{"formula": "a shorted capacitor of wurtzite AlN (0001) between Ti-ended TiC(111) electrodes", "case": "8 cation planes thick, rock-salt TiC strained to fit the film, abrupt single-domain model", "xc": "r²SCAN+rVV10", "remark": "not checked against measurements", "out-of-plane polarization at the film center normalized to the bulk value [%]": 101}
{"formula": "a-In–Ga–Zn–O with cation ratio In:Ga:Zn = 1:3:6", "case": "O atom (bonded to 1 In, 1 Ga and 2 Zn; 3.59 Å from the defect) at an O vacancy holding two H (charge 0; as two H on metals; the missing O was bonded to 1 In, 1 Ga and 2 Zn; nearest metals Ga at 1.8 Å, Zn at 1.8 Å, Zn at 2.5 Å, In at 2.9 Å and Zn at 3.5 Å)", "xc": "r²SCAN", "remark": "such values missed their lab check; a learned potential made the glass; includes a lasting rearrangement of the glass", "C_Q(¹⁷O) [MHz]": 3.14, "quadrupolar asymmetry parameter ηQ": 0.56}
{"formula": "loss of one H atom from adsorbed CCHCHCHC to the Ir(211) surface, leaving CCHCHCC* and H*", "xc": "rev-vdW-DF2", "C-H bond length in the transition state (breaking bond) [Å]": 1.61, "magnitude of the imaginary vibrational wavenumber at the saddle point, slab kept rigid [1/cm]": 949, "net adsorbate charge at the transition state from Bader analysis [e]": -0.82, "ZPE correction to Ea,fwd [eV]": -0.17}
{"formula": "diamond cubic Si", "sg": "Fd-3m", "case": "Al on Si's site next to interstitial Co, in its lowest form at each charge", "xc": "HSE06", "hydrostatic strain-induced shift in formation energy for charge state q = 0 at ΔV/V = -1.5% [meV]": 76, "hydrostatic strain-induced shift in formation energy for charge state q = 0 at ΔV/V = +1.5% [meV]": -74, "formation energy shift for q = 0 under -2% in-plane biaxial strain on (001), energetically preferred orientation [meV]": 123, "formation energy shift for q = 0 under +2% in-plane biaxial strain on (001), energetically preferred orientation [meV]": -129, "formation energy at -1% strain under [110] uniaxial stress relative to the unstrained crystal, charge state 0, energetically most favourable orientation [meV]": 21, "formation energy at +1% strain under [110] uniaxial stress relative to the unstrained crystal, charge state 0, energetically most favourable orientation [meV]": -38}
{"formula": "a-SiO2 with OH coverage of 4.1 nm⁻²", "case": "surface O atom (bonded to Si, and to Hf of the adsorbate; accepting an H bond from O; 0.4 Å below the adsorbate-free surface's top heavy atom) beside reacted Hf(NEtMe)4 (turned into C12H33HfN4 (with H from the slab, on O)), coverage 0.69 × 10¹⁴ cm⁻²", "xc": "r²SCAN on r²SCAN+rVV10 geometries", "remark": "one small patch, and a learned potential made the glass; the surface is metastable, as it has a lower form; other products may be lower", "ground-state q_Bader(O) [e]": -1.52, "Bader charge of O with the core hole (hole charge included) [e]": -0.86}
{"formula": "amorphous SrTiO3", "case": "reaction Ti-O + H2O → Ti-OH + H-O of one molecule with one Ti-O bond, at one 1.96 Å bond picked for a low product, with the attacked Ti bonded to 5 O, and the leaving O to 2 Ti and 1 Sr at angles of 103° and 121° to the bond", "xc": "PBE0-D3(BJ) on r²SCAN+rVV10 geometries", "remark": "the same calculation in r2SCAN+rVV10 missed its lab check on reaction energies; a learned potential made the glass; other bonds change too; the search is unsure in glasses with a metal; the attacked bond doesn't fully break", "ΔE_rxn (vs. free molecule + empty glass, negative = favourable) [eV]": -1.38}
{"formula": "tungsten disilicide", "sg": "I4/mmm", "case": "Al diffusing interstitially", "xc": "r²SCAN", "μ(Al) in the lowest-energy state [μB]": 0.0, "relaxation volume in the lowest-energy state [Å^3]": 20.8, "minimum Al-Si distance in the ground state [Å]": 2.49, "minimum Al-W distance in the ground state [Å]": 2.59}
{"formula": "clean W(110)", "case": "reaction Ru(tmm)(CO)3 → C7H5O3Ru* + H* (by C-H scission; Ru(tmm)(CO)3 = tricarbonyl(trimethylenemethane)ruthenium), surface cell area 1.13 nm²", "xc": "optB88-vdW//r²SCAN+rVV10", "remark": "r2SCAN+rVV10 missed its lab check on barriers; the adsorbed molecule has a nearly broken bond", "energy barrier with respect to the adsorbed state [eV]": 0.35}
{"formula": "the reaction AlH3F* → AlH3* + F* on Al/Rh-terminated RhAl(110)", "xc": "optB88-vdW//rev-vdW-DF2", "remark": "the same calculation in rev-vdW-DF2 missed its lab check", "Ea from the adsorbed reactant [eV]": 1.22}
{"formula": "free-standing wurtzite (P6_3mc) ZnO(11-20) slab with 14 cation layers", "case": "before adsorption", "xc": "r²SCAN+rVV10", "remark": "not checked against measurements", "mean cation Bader charge QB in cation layer 1 from the surface, averaged over the upper and lower faces [e]": 1.22, "mean cation Bader charge QB in cation layer 2 from the surface, averaged over the upper and lower faces [e]": 1.26, "mean cation Bader charge QB in cation layer 3 from the surface, averaged over the upper and lower faces [e]": 1.26, "mean cation Bader charge QB in cation layer 4 from the surface, averaged over the upper and lower faces [e]": 1.27, "mean cation Bader charge QB in cation layer 5 from the surface, averaged over the upper and lower faces [e]": 1.27, "mean cation Bader charge QB in cation layer 6 from the surface, averaged over the upper and lower faces [e]": 1.27}
{"formula": "the gas-phase dissociation CH2FCF3⁻ (much stretched) → CF3 + CH2F⁻", "case": "parent molecule: 1,1,1,2-tetrafluoroethane", "xc": "ωB97M-V//ωB97X-D3(BJ)", "remark": "not checked against measurements; the ion is at best metastable", "dissociation energy at 0 K [eV]": 3.40}
{"formula": "O-site vacancy in 1:5 In:Zn amorphous oxide (cation atomic ratio)", "case": "independent structural model 5 with 150 atoms", "xc": "DD-PBE0", "remark": "a learned potential made the glass; not checked against measurements; the highest saddle's energy is only estimated", "minimax barrier for long-range diffusion starting at the lowest-energy site, charge state +2 [eV]": 1.46}
{"formula": "bare (001) surface of C54-TiSi2", "case": "Si atom (in Cl2Si2; bonded to Cl and Si, and to 2 Si and 2 Ti of the surface; one of 2 alike) of reacted Si2Cl6 (split into Cl2Si2 (on Si and Ti), 3 × Cl (on Ti) and Cl (on Si and Ti)), coverage 0.64 × 10¹⁴ cm⁻²", "xc": "r²SCAN+rVV10", "remark": "the thin slab distorts; the surface is metastable, as it has a lower form; other products may be lower", "silicon–chlorine bond length [Å]": 2.06, "length of the Si–Si bond [Å]": 2.38, "shortest bond length Si-Si (to the surface) [Å]": 2.28, "longest bond length Si-Si (to the surface) [Å]": 2.50, "d_min(Si_ads–Ti_surf) [Å]": 2.88, "d_max(Si–Ti) to the surface [Å]": 2.89}
{"formula": "ZrO2:Ga (6.25 cat%) in the monoclinic P21/c phase with compensating V_O on 1.56% of sites", "case": "σ = 0, single SQS configuration, Zr30Ga2O63", "xc": "r²SCAN", "remark": "not checked against measurements", "E − E_Pca2_1 [meV per formula unit]": -44.0}
{"formula": "a-In–Ga–Zn–O with cation ratio In:Ga:Zn = 1:3:2", "case": "Ga atom (neighbours O at 1.81, 1.83, 1.89 and 1.91 Å; nearest metal In at 3.03 Å), quenched structure 4, no defects", "xc": "LAK ΔSCF on r²SCAN geometries", "remark": "not checked against measurements; a learned potential made the glass", "Ga 2p XPS binding energy shift vs. the mean over Ga atoms in the defect-free film [eV]": -0.02}
{"formula": "Al-terminated θ-CuAl2(100) surface with one O adatom per supercell", "case": "surface termination: first layer 1.09 Å above second layer ((Al)), surface unit cell area 115 Å²", "xc": "r²SCAN", "remark": "the bare face reconstructs in this cell", "average Al–O bond length between deposited atoms and the substrate [Å]": 1.85}
{"formula": "Al0.67Sc0.33N (wurtzite), B content 16.7% of cation sites", "case": "(0001) epitaxial film, biaxial strain of -2%, alloy modelled by one Al24Sc16B8N48 SQS, spatially uniform P reversal passing through hexagonal BN-like layers", "xc": "LDA", "half the switched polarization along c [μC/cm2]": 112.3}
{"formula": "XeF2 adsorbed at the bare (-111) face of monoclinic ZrO2", "case": "coverage 0.75 per nm², reacted: split into Xe (on Zr) and 2 × F (on Zr), 2 Xe-F bonds opened", "xc": "RPBE-D3//r²SCAN+rVV10", "remark": "not checked against measurements; other products may be lower", "ΔE_ads, reactive, from the gas phase (exothermic < 0) [eV]": -2.28}
{"formula": "non-crystalline In-Ga oxide of metal composition In:Ga = 1:1", "case": "In atom (bonded to 6 O; to 5 O without the defect; 3.09 Å from the defect) at an O vacancy (charge +2; the missing O was bonded to 1 In and 2 Ga; nearest metals Ga at 2.3 Å, Ga at 2.3 Å, Ga at 2.6 Å, Ga at 2.8 Å and In at 3.1 Å)", "xc": "r²SCAN", "remark": "such values missed their lab check, which had only other elements; a learned potential made the glass", "QCC C_Q for In-115 [MHz]": -402, "quadrupolar asymmetry parameter ηQ": 0.64}
{"formula": "clean Mo(110)", "case": "Mo atom (bonded to 6 F) of intact adsorbed MoF6, coverage 0.89 × 10¹⁴ cm⁻²", "xc": "r²SCAN on r²SCAN+rVV10 geometries", "remark": "at best metastable, as a reacted form is lower", "ground-state q_Bader(Mo) [e]": 2.47, "Bader charge of Mo with the core hole (hole charge included) [e]": 2.20, "ground-state spin moment localized on Mo [μB]": 1.57, "μ_spin(Mo) with the core hole [μB]": 2.40, "Bader electrons gained by the adsorbate upon core-hole creation (overestimates the charge transfer)": 1.12}
{"formula": "the reaction chain-C6* → CCCCC* + C* on Ru(0001)", "case": "chain-C6: a chain of bare carbon atoms", "xc": "harmonic transition-state theory on RPBE//rev-vdW-DF2", "log10 k_fwd (s⁻¹) at 200 °C": 1.5, "log10 k_fwd (s⁻¹) at 300 °C": 3.4, "log10 k_fwd (s⁻¹) at 400 °C": 4.7, "common logarithm of the rate constant of the back reaction in s⁻¹ per site, at 300 °C and unit coverages": -0.8}
{"formula": "NiAs-type NbS", "sg": "P63/mmc", "case": "r2SCAN structure", "xc": "PBEsol", "remark": "the lattice has imaginary phonons at 295 K in one or more functionals", "average Fermi velocity [×10⁵ m/s]": 6.14}
{"formula": "amorphous In-Ga-Zn oxide (In:Ga:Zn = 5:1:3)", "case": "O atom (bonded to 2 In and 2 Zn; 3.94 Å from the defect) at interstitial H (charge +1; as a hydroxyl; nearest metals Zn at 2.2 Å, Ga at 2.4 Å, In at 2.5 Å, In at 2.8 Å and In at 2.9 Å)", "xc": "LAK on r²SCAN geometries", "remark": "such values missed their lab check; a learned potential made the glass", "C_Q(¹⁷O) [MHz]": 2.87}
{"formula": "pristine (001) facet of monoclinic-phase WO3", "case": "ordered monolayer of the phosphonic acid C11H25O3P (R-PO(OH)2 → RPO3H* + H*, R = undecyl, H* on a surface anion)", "xc": "r²SCAN+rVV10 on rev-vdW-DF2 geometries", "remark": "not checked against measurements; a small difference, which magnifies errors; at one density or more, protons moved, so the layer isn't quite the equation's product", "ΔE_rxn per additional molecule for a coverage change from 1.84 to 3.69 nm⁻² (exothermic if negative) [eV]": -2.9}